{"compound": "Ge diffusion in bulk bcc Mo", "method": "DFT (r2SCAN)", "remark": "this method missed its lab check", "activation energy for migration of the Ge–vacancy pair on Mo sites [eV]": 1.52}